DFT-r2SCAN gives YbBe$_{13}$ [Fm$\bar{3}$c] a C$_{11}$ of 308 GPa, a C$_{12}$ of 5.7 GPa and a C$_{44}$ of 116 GPa.
DFT-r2SCAN predicts that La$_5$Cu$_6$ [Cmmm] has a C$_{44}$ of 12.0 GPa, a C$_{55}$ of 13.6 GPa and a C$_{66}$ of 12.1 GPa.
DFT-r2SCAN predicts that Y$_2$HfZrAs$_4$ [P2/m] has a C$_{11}$ of 186 GPa, a C$_{12}$ of 52.0 GPa, a C$_{13}$ of 73.5 GPa, a C$_{22}$ of 187 GPa, a C$_{23}$ of 73.2 GPa and a C$_{33}$ of 168 GPa.
DFT-r2SCAN gives Ba$_2$MgO$_3$ [C2/c] a C$_{11}$ of 110 GPa, a C$_{12}$ of 43.7 GPa, a C$_{13}$ of 51.9 GPa, a C$_{22}$ of 144 GPa, a C$_{23}$ of 58.6 GPa and a C$_{33}$ of 154 GPa.
DFT-r2SCAN gives TbMnB$_4$ [Pbam] a C$_{44}$ of 186 GPa, a C$_{55}$ of 186 GPa and a C$_{66}$ of 225 GPa.
DFT-r2SCAN gives SmPdTl [P$\bar{6}$2m] a C$_{11}$ of 131 GPa, a C$_{12}$ of 75.2 GPa, a C$_{13}$ of 70.6 GPa, a C$_{33}$ of 113 GPa and a C$_{44}$ of 38.2 GPa.
DFT-r2SCAN gives NdMgSn [I4/mmm] a C$_{11}$ of 108 GPa, a C$_{12}$ of 51.4 GPa, a C$_{13}$ of 20.1 GPa, a C$_{33}$ of 121 GPa, a C$_{44}$ of 31.0 GPa and a C$_{66}$ of 68.8 GPa.
DFT-r2SCAN gives Ca$_2$RhPt$_3$Ga$_4$ [P$\bar{4}$m2] a C$_{11}$ of 147 GPa, a C$_{12}$ of 91.3 GPa, a C$_{13}$ of 108 GPa, a C$_{33}$ of 159 GPa, a C$_{44}$ of 33.2 GPa and a C$_{66}$ of 42.7 GPa.
r²SCAN+U predicts that orthorhombic Li$_2$NiO$_2$ has a C$_{11}$ of 341 GPa, a C$_{12}$ of 35.0 GPa, a C$_{13}$ of 71.2 GPa, a C$_{22}$ of 153 GPa, a C$_{23}$ of 63.1 GPa and a C$_{33}$ of 197 GPa.
DFT-r2SCAN predicts that LaCr4C4 [I4/m] has a C$_{16}$ of -4.8 GPa.
r²SCAN+U+rVV10 gives W2O2Te3Se4Cl8 [Cc] a C$_{44}$ of 12.7 GPa, a C$_{55}$ of 11.3 GPa, a C$_{66}$ of 9.5 GPa, a C$_{15}$ of 4.1 GPa, a C$_{25}$ of -0.2 GPa and a C$_{35}$ of -4.1 GPa.
DFT-r2SCAN predicts that YPt2In [P63/mmc] has a C$_{11}$ of 195 GPa, a C$_{12}$ of 133 GPa, a C$_{13}$ of 96.8 GPa, a C$_{33}$ of 180 GPa and a C$_{44}$ of 46.7 GPa.
DFT-r2SCAN predicts that Zn$_6$Ga$_5$Al [C2/m] has a C$_{11}$ of 84.4 GPa, a C$_{12}$ of 60.7 GPa, a C$_{13}$ of 59.0 GPa, a C$_{22}$ of 87.8 GPa, a C$_{23}$ of 60.2 GPa and a C$_{33}$ of 165 GPa.
DFT-r2SCAN predicts that Hf7ZrO16 [I-4m2] has a C$_{11}$ of 392 GPa, a C$_{12}$ of 245 GPa, a C$_{13}$ of 69.6 GPa, a C$_{33}$ of 312 GPa, a C$_{44}$ of 18.4 GPa and a C$_{66}$ of 182 GPa.
r²SCAN+U predicts that Cr$_2$ZrTaO$_8$ [Cmmm] has a C$_{44}$ of 128 GPa, a C$_{55}$ of 84.2 GPa and a C$_{66}$ of 43.6 GPa.
DFT-r2SCAN predicts that BaPd4Ge4 [I4/m] has a C$_{16}$ of -15.6 GPa.
DFT-r2SCAN gives Pt$_3$Sn$_2$Sb [Cmcm] a C$_{11}$ of 186 GPa, a C$_{12}$ of 132 GPa, a C$_{13}$ of 94.3 GPa, a C$_{22}$ of 190 GPa, a C$_{23}$ of 93.9 GPa and a C$_{33}$ of 281 GPa.
DFT-r2SCAN predicts that Hf2IrGe [P21/m] has a C$_{46}$ of -2.2 GPa.
DFT-r2SCAN predicts that Ti$_3$Pd$_3$Au$_2$ [P4/mmm] has a C$_{11}$ of 202 GPa, a C$_{12}$ of 183 GPa, a C$_{13}$ of 128 GPa, a C$_{33}$ of 269 GPa, a C$_{44}$ of 58.7 GPa and a C$_{66}$ of 104 GPa.
DFT-r2SCAN gives ScRh$_6$Ga$_5$ [Cmmm] a C$_{44}$ of 92.0 GPa, a C$_{55}$ of 89.1 GPa and a C$_{66}$ of 65.7 GPa.
DFT-r2SCAN predicts that Ca$_8$Rh$_2$Ag [Cm] has a C$_{44}$ of 10.2 GPa, a C$_{55}$ of 13.5 GPa, a C$_{66}$ of 3.8 GPa, a C$_{15}$ of -6.0 GPa, a C$_{25}$ of 0.3 GPa and a C$_{35}$ of 4.6 GPa.
DFT-r2SCAN gives La$_5$AuIn$_4$ [P4/mmm] a C$_{11}$ of 69.0 GPa, a C$_{12}$ of 34.9 GPa, a C$_{13}$ of 49.8 GPa, a C$_{33}$ of 69.5 GPa, a C$_{44}$ of 32.6 GPa and a C$_{66}$ of 35.3 GPa.
DFT-r2SCAN gives Y$_2$RhIr$_4$B$_4$ [Fmmm] a C$_{44}$ of 90.5 GPa, a C$_{55}$ of 116 GPa and a C$_{66}$ of 106 GPa.
r²SCAN+rVV10 gives In$_2$CrZr$_2$Se$_6$ [C2/m] a C$_{11}$ of 89.3 GPa, a C$_{12}$ of 18.4 GPa, a C$_{13}$ of 20.6 GPa, a C$_{22}$ of 75.0 GPa, a C$_{23}$ of 15.1 GPa and a C$_{33}$ of 57.0 GPa.
DFT-r2SCAN gives Y$_2$Cu$_5$Al$_5$ [Pmmm] a C$_{11}$ of 233 GPa, a C$_{12}$ of 56.3 GPa, a C$_{13}$ of 68.4 GPa, a C$_{22}$ of 204 GPa, a C$_{23}$ of 62.7 GPa and a C$_{33}$ of 194 GPa.
DFT-r2SCAN gives Zn$_6$VO$_4$(PO$_4$)$_3$ [P1] a C$_{44}$ of 27.0 GPa, a C$_{55}$ of 26.4 GPa, a C$_{66}$ of 26.5 GPa, a C$_{14}$ of 4.2 GPa, a C$_{15}$ of -1.5 GPa and a C$_{16}$ of -1.0 GPa.
r²SCAN+U predicts that CsVO(PO$_4$) [P2$_1$2$_1$2$_1$] has a C$_{11}$ of 39.6 GPa, a C$_{12}$ of 17.9 GPa, a C$_{13}$ of 12.2 GPa, a C$_{22}$ of 44.6 GPa, a C$_{23}$ of 32.1 GPa and a C$_{33}$ of 55.1 GPa.
DFT-r2SCAN predicts that TmPdSn [P-62m] has a C$_{11}$ of 174 GPa, a C$_{12}$ of 68.6 GPa, a C$_{13}$ of 90.0 GPa, a C$_{33}$ of 130 GPa and a C$_{44}$ of 61.5 GPa.
DFT-r2SCAN gives Rb$_2$Co$_3$S$_4$ [Ibam] a C$_{11}$ of 59.4 GPa, a C$_{12}$ of 25.4 GPa, a C$_{13}$ of 19.8 GPa, a C$_{22}$ of 61.0 GPa, a C$_{23}$ of 21.6 GPa and a C$_{33}$ of 51.7 GPa.
r²SCAN+rVV10 predicts that YIn2GeTe4 [P2/m] has a C$_{44}$ of 33.2 GPa, a C$_{55}$ of 34.8 GPa, a C$_{66}$ of 24.4 GPa, a C$_{15}$ of -11.9 GPa, a C$_{25}$ of 15.1 GPa and a C$_{35}$ of 3.2 GPa.
r²SCAN+U gives MgMn$_2$Sb$_4$O$_{12}$ [P1] a C$_{44}$ of 47.3 GPa, a C$_{55}$ of 63.6 GPa, a C$_{66}$ of 45.1 GPa, a C$_{14}$ of -8.1 GPa, a C$_{15}$ of -13.5 GPa and a C$_{16}$ of 25.3 GPa.
DFT-r2SCAN gives Y5Mo2C7 [Cmmm] a C$_{44}$ of 117 GPa, a C$_{55}$ of 39.9 GPa and a C$_{66}$ of 65.7 GPa.